Simulation summary

formula; space group; functional; remark; formation enthalpy [eV per atom]
LiMg₂Hf₃Ir₆; Immm; PET-OMat-S (machine-learned potential); -; -0.78
B₄NP₂As; Pmm2; PET-OMAD-S (machine-learned potential); -; -0.19
ZrAg₂Au; I4/mmm; PBEsol; -; -0.20
KScTi₂O₆; Imm2; HSE06; doubtful; -3.03
TlBiS2; R-3m; mBEEF; -; -0.41
Sr₂ZrPbO₆; P2₁/c; LDA; doubtful: it includes the strain energy of another functional's geometry; -2.93
Ca₃GeO; Imma; r²SCAN; -; -1.74
CsCd4P2As; P4/mmm; SG4; -; -0.16